DFT results

isolated neutral Br–Rh atom pair, lowest-energy state found, zero impact parameter, as a function of c.m. collision energy by scalar-relativistic LDA (remark: not checked against measurements) -> classical turning point at 1 eV 1.716 Å, classical turning point at 3 eV 1.660 Å, classical turning point at 10 eV 1.531 Å, classical turning point at 30 eV 1.350 Å, classical turning point at 100 eV 1.114 Å, classical turning point at 300 eV 0.889 Å
isolated neutral O–Ru atom pair, lowest-energy state found, zero impact parameter, as a function of c.m. collision energy by scalar-relativistic Hartree-Fock (remark: not checked against measurements) -> classical turning point at 1000 eV 0.4434 Å, classical turning point at 3000 eV 0.2891 Å